Simulation summary

crystal  symmetry  functional  result  measured
tetragonal BeCdSi2As4  I-4  r2SCAN+rVV10  crystallographic density Dx 4.68 g/cm^3; formation energy with respect to competing phases 42 meV/atom; cohesive energy per atom 3.59 eV per atom  -
tetragonal NbGeSb  I4/mmm  r2SCAN meta-GGA  crystallographic density Dx 8.25 g/cm^3; formation energy with respect to competing phases 168 meV/atom; cohesive energy per atom 4.49 eV per atom; DOS at the Fermi level 0.56 per eV per atom  -
trigonal MnFe2Co3  P-3m1  r2SCAN meta-GGA  crystallographic density Dx 8.27 g/cm^3; formation energy with respect to competing phases 0 meV/atom; cohesive energy per atom 4.68 eV per atom; DOS at the Fermi level 0.15 per eV per atom  -
PbCl2-type ZrSb2  -  r2SCAN meta-GGA  crystallographic density Dx 7.63 g/cm^3; formation energy with respect to competing phases 7 meV/atom; cohesive energy per atom 4.22 eV per atom; DOS at the Fermi level 0.18 per eV per atom  -
tetragonal Na3TaSe4  P-42_1c  r2SCAN+rVV10  crystallographic density Dx 4.62 g/cm^3; formation energy with respect to competing phases 14 meV/atom; cohesive energy per atom 3.96 eV per atom  -
monoclinic Ca3CuFe12Ti16O48  Cm  r2SCAN+U  crystallographic density Dx 4.75 g/cm^3; formation energy with respect to competing phases 55 meV/atom  -
ZnSc3GaAl2O10  P2/m  r2SCAN meta-GGA  crystallographic density Dx 4.40 g/cm^3; formation energy with respect to competing phases 41 meV/atom; cohesive energy per atom 6.22 eV per atom  -
trigonal CoTe  P-3m1  r2SCAN meta-GGA  crystallographic density Dx 6.26 g/cm^3; formation energy with respect to competing phases 149 meV/atom; cohesive energy per atom 3.47 eV per atom; DOS at the Fermi level 0.53 per eV per atom  CoTe (B8, P63/mmc): density 8.77 g/cm³
monoclinic RbLa4InTe4  C2/m  r2SCAN+rVV10  crystallographic density Dx 5.72 g/cm^3; formation energy with respect to competing phases 27 meV/atom; cohesive energy per atom 4.59 eV per atom; DOS at the Fermi level 0.30 per eV per atom  -
monoclinic SnSb2O3(TeO3)  C2/m  r2SCAN meta-GGA  crystallographic density Dx 5.43 g/cm^3; formation energy with respect to competing phases 170 meV/atom; cohesive energy per atom 4.06 eV per atom  -
monoclinic HAsO3  C2/c  r2SCAN+D4  crystallographic density Dx 4.40 g/cm^3; formation energy with respect to competing phases 33 meV/atom  -
orthorhombic RhInSn2  Cmce  r2SCAN meta-GGA  crystallographic density Dx 8.51 g/cm^3; formation energy with respect to competing phases 92 meV/atom; cohesive energy per atom 3.88 eV per atom; DOS at the Fermi level 0.45 per eV per atom  -
ZnSnS2Cl2  P-3m1  r2SCAN+rVV10  crystallographic density Dx 3.97 g/cm^3; formation energy with respect to competing phases 15 meV/atom; cohesive energy per atom 3.28 eV per atom  -
hexagonal YN  P6_3/mmc  r2SCAN meta-GGA  crystallographic density Dx 4.98 g/cm^3; formation energy with respect to competing phases 105 meV/atom; cohesive energy per atom 6.31 eV per atom  YN (Fm-3m): density 5.89 g/cm³ (X-ray density), cohesive energy 1197 kJ/mol, or 6.203 eV per atom (heats of formation)
Lu2BiSc(BO3)4  P1  r2SCAN meta-GGA  crystallographic density Dx 5.98 g/cm^3; formation energy with respect to competing phases 22 meV/atom; cohesive energy per atom 6.65 eV per atom  -
cubic Sr4ZrGe3O12  Im-3m  r2SCAN meta-GGA  crystallographic density Dx 6.02 g/cm^3; formation energy with respect to competing phases 53 meV/atom; cohesive energy per atom 5.67 eV per atom  -
AgTa3S6  P63/mcm  r2SCAN+rVV10  crystallographic density Dx 7.06 g/cm^3; cohesive energy per atom 5.74 eV per atom; DOS at the Fermi level 0.463 per eV per atom  -
WAl6  Cmcm  DFT (PBEsol)  crystallographic density Dx 4.92 g/cm^3; formation energy with respect to competing phases 101 meV/atom; DOS at the Fermi level 0.40 per eV per atom  -
monoclinic Ba3Ge2Bi3(OH)3  C2/m  r2SCAN+rVV10  crystallographic density Dx 6.16 g/cm^3; formation energy with respect to competing phases 173 meV/atom; cohesive energy per atom 3.87 eV per atom  -
monoclinic HgZn6O7  C2  r2SCAN+rVV10  crystallographic density Dx 6.78 g/cm^3; formation energy with respect to competing phases 34 meV/atom; cohesive energy per atom 3.66 eV per atom  -
Fe2GaV3O12  P-1  r2SCAN+U  crystallographic density Dx 3.77 g/cm^3; formation energy with respect to competing phases -1 meV/atom  -
orthorhombic CuO2  Pnnm  r2SCAN+rVV10  crystallographic density Dx 5.79 g/cm^3; formation energy with respect to competing phases 315 meV/atom; cohesive energy per atom 3.53 eV per atom; DOS at the Fermi level 0.58 per eV per atom  -
orthorhombic BaAu2O4  Pnma  r2SCAN meta-GGA  crystallographic density Dx 7.89 g/cm^3; formation energy with respect to competing phases 139 meV/atom; cohesive energy per atom 3.97 eV per atom  -
rhombohedral Be3B2O3N2  R3m  r2SCAN meta-GGA  crystallographic density Dx 3.23 g/cm^3; formation energy with respect to competing phases 106 meV/atom  -